Computed values

| Compound | Space group | System | experiment | Theory | Remark | VBM depth below vacuum [eV] |
|---|---|---|---|---|---|---|
| triclinic Sc5AsS6 | P-1 | (2-21)-oriented surface | - | r2SCAN | - | 5.24 |
| monoclinic La3CuO6 | P2/m | (110)-oriented surface | - | r2SCAN+U+rVV10 | - | 5.46 |
| orthorhombic Mg2ZrSn2Se8 | P2_12_12_1 | (001)-oriented surface | - | r2SCAN | - | 6.09 |
| trigonal SrAlGeH | P3m1 | (11-20)-oriented surface | - | r2SCAN | - | 4.08 |
| cubic WMoO6 | P-43m | (100)-oriented surface | - | r2SCAN | - | 7.76 |
| monoclinic SrLaMgTaO6 | P2_1 | (100)-oriented surface | - | r2SCAN | - | 6.42 |
| trigonal AlSi2C2N | P3m1 | (11-20)-oriented surface | - | r2SCAN | - | 5.09 |
| Ba3Ti3O6(BO3)2 | P-62m | (0001) surface | - | r2SCAN | - | 4.66 |
| orthorhombic RbCuTe | Cmcm | (102)-oriented surface | - | r2SCAN | - | 4.01 |
| trigonal Pr2CI2 | P-3m1 | (0001)-oriented surface | - | r2SCAN+rVV10 | 4f levels left out | 5.66 |
| BeSe | P63mc | (11-20) surface | - | r2SCAN+rVV10 | - | 6.25 |
| hexagonal KAl11O17 | P6_3/mmc | (0001)-oriented surface | - | r2SCAN | - | 4.29 |
| MnPtI4 | P42/mcm | (110) surface | - | r2SCAN+U+rVV10 | - | 5.93 |
| SnOF2 | Pnma | (100) surface | - | r2SCAN+rVV10 | - | 10.01 |
| rock-salt PbTe | Fm-3m | (210)-oriented surface | PbTe (Fm-3m): ionisation energy 4.9 eV (photoemission threshold) | r2SCAN+rVV10 | - | 4.79 |
| tetragonal CuAl2O4 | P4_122 | (110)-oriented surface | - | r2SCAN+U | - | 6.10 |
| PbO | Im-3 | (111) surface | - | r2SCAN | - | 5.15 |
| hexagonal BaBeGeO4 | P6_3 | (10-10)-oriented surface | - | r2SCAN | - | 4.94 |
| rhombohedral Zn3(BO3)2 | R-3c | (11-26)-oriented surface | - | r2SCAN | - | 6.30 |
| CuRhO2 | P63/mmc | (10-10) surface | - | r2SCAN+U | - | 5.19 |
| CdZn4Te5 | P3m1 | (11-20) surface | - | r2SCAN+rVV10 | - | 5.51 |
| monoclinic LiSi2BO6 | C2 | (20-1)-oriented surface | - | r2SCAN | - | 6.67 |
| CoPSe | Pbca | (001) surface, no spin | - | r2SCAN | - | 5.07 |
| trigonal Ba24HgHf5O36 | P-3 | (11-20)-oriented surface | - | r2SCAN | - | 3.50 |